Computed values

(110) Cs2 F6 Rb1 Sc1 surface (Fm-3m), film 13.2 angstroms in thickness by r2SCAN → calculated band gap 6.47 eV
C1 Ge1 Si5 Sn5 (Cm) by r2SCAN → density 4.717 g/cm³, mean distance to the nearest neighbour 2.341 Å, lattice constant a 15.18 Å, lattice constant b 4.022 Å, lattice constant c 9.833 Å, β of the conventional cell 106.2 °
Ag2 Cu5 Pt1 (Cm) by PBEsol → density of states within about 0.4 eV of the Fermi level 0.325 states/eV per atom
Zn4SSe3 (I-42m), Br substituting for Se (site 2 of 2), 1 in 12 by HSE06 (remark: doubtful: it includes the strain energy of another functional's geometry) → substitution energy 1.98 eV
Co5 Ni6 Pd1 (Cmmm) by PBEsol → density of states within about 0.4 eV of the Fermi level 1.152 states/eV per atom, spin polarisation near the Fermi level -68.59 %, largest spin moment on one atom 1.824 μB
Nb1 Si6 Ta3 V6 (Amm2) by PET-MAD-S 1.6 (machine-learned potential) → shear modulus (Hill average) 123.8 GPa, Young's modulus (Hill average) 305.3 GPa, Poisson's ratio (Hill average) 0.233
FrCdCl3 (P63/mmc), Se substituting for Cl, 1 in 18 by r2SCAN → lattice constant a 7.500 Å, lattice constant c 6.525 Å, mean distance from the doped site to its 2 nearest neighbours 2.715 Å, change in volume per atom 1.078 %
Ba3 O3 Sr1 (R3m) by r2SCAN → hole mass (harmonic mean over directions) 0.789 m_e, shear modulus (Hill average) 10.77 GPa, Young's modulus (Hill average) 29.42 GPa, energy of mixing from Ba4O3 and Sr4O3 in the P-43m structure 6.840 meV/atom, Poisson's ratio (Hill average) 0.366, longitudinal speed of sound in a polycrystal 3.456 km/s
As3 Ba2 P1 Sb2 (P1) by MACE-MPA-0 (machine-learned potential) → shear modulus (Hill average) 14.74 GPa, Young's modulus (Hill average) 38.04 GPa, highest zone-centre vibration of the computed cell 257.8 cm⁻¹, energy of mixing from BaSbAs2 and BaSbP2 in the C2/m structure 7.514 meV/atom, Poisson's ratio (Hill average) 0.291, longitudinal speed of sound in a polycrystal 3.070 km/s
hafnium lead carbide (P63/mmc) by HSE12s → calculated band gap 0.00 eV
(110) Pd4 Pt5 Rh1 surface (P4/mmm), film 3.9 angstroms in thickness by r²SCAN+SOC → work function 5.43 eV
Rh3 Ru4 Ti1 (Pmm2) by MS0 → density of states within about 0.4 eV of the Fermi level 0.833 states/eV per atom
ordered Mg0.75Hg0.25Te (P-43m), substitutional In impurity at the Hg site (InHg), site fraction 1/4 by r²SCAN+D4 → substitution energy 0.26 eV
Co1 Hf1 Pt2 (P4/mmm), substitutional Au impurity at the Pt site (AuPt), 25% Au-doped by PBEsol → lattice constant a 3.870 Å, lattice constant c 3.964 Å, mean distance from the doped site to its 12 nearest neighbours 2.759 Å, change in volume per atom 1.399 %
C3 Sc4 (I-43d), substitutional As impurity at the C site (AsC), site fraction 1/12 by LDA (remark: doubtful) → net spin moment of the cell 0.000 μB, largest spin moment on one atom 0.000 μB
Sc1 Se3 Si1, 2D slab by PBEsol → calculated widest gap near the Fermi level 1.151 eV, calculated gap between filled and empty levels 1.151 eV
(001) Ga1 Pd1 surface (P213), film 7.3 angstroms in thickness by r²SCAN+D3(BJ)-ATM → work function 4.53 eV
Mg1 S2 Se1 Zn2 (Cm) by DD-r²SCANH → calculated widest gap near the Fermi level 3.927 eV, calculated gap between filled and empty levels 3.927 eV
(100) Mo1 Nb8 V2 surface (C2/m), film 22.6 angstroms in thickness by r²SCAN+SOC → work function 4.00 eV
tetragonal pentatantalum trisilicide, substitutional Sn impurity at the Ta site (SnTa) (11-fold site), 5% Sn-doped by SOGGA → density of states within about 0.4 eV of the Fermi level 0.390 states/eV per atom
Mn1 Ta1 Ti4 (C2/m) by PET-OMat-S (machine-learned potential) → shear modulus (Hill average) 54.95 GPa, Young's modulus (Hill average) 145.8 GPa, Poisson's ratio (Hill average) 0.327, longitudinal speed of sound in a polycrystal 5.374 km/s, transverse speed of sound in a polycrystal 2.725 km/s, elastic Debye temperature 361.0 K
Mo1 Nb2 Ta1 W2 (C2/m) by r2SCAN → density of states within about 0.4 eV of the Fermi level 0.715 states/eV per atom, energy of mixing from TaNb2Mo3 and TaNb2W3 in the P2/m structure -1.111 meV/atom
Ni1 Ta3 (Pm-3n), substitutional Au impurity at the Ni site (AuNi), site fraction 1/8 by r2SCAN → density of states within about 0.4 eV of the Fermi level 1.012 states/eV per atom
Al1 La6 Y1 (P4/mmm), neutral Al vacancy (VAl), simulation box of 32 atoms by vdW-DF2 → density of states within about 0.4 eV of the Fermi level 1.566 states/eV per atom